Computed values

crystal  symmetry  system  functional  result
tetragonal LaBiAl2O6  P4/mmm  -  GW (G0W0 from PBEsol)  computed band gap 4.12 eV
tetragonal BaCaTi2O6  P4mm  +2% uniaxial strain along [110]  rigid-ion Morse (force field)  volume 12.2 Å³/atom